First-principles data

[HSE06 ΔSCF on r²SCAN+rVV10 geometries] bare, unpassivated (100) MgO, surface Mg atom (bonded to 5 O, and to O of the adsorbate; 0.1 Å above the adsorbate-free surface's top heavy atom; one of 2 alike) beside reacted hexafluoroacetylacetone (enol) (split into C5HF6O2 (on Mg) and H (on O)), adsorbed at an areal density of 0.71/nm² (remark: its lab check passed, but had no case like this; its calibration, in a metal, may not carry over; other products may be lower): core-level Mg 2p3/2 binding energy (from the vacuum level of the adsorbate-free surface, calibrated to one measured line) = 54.07 eV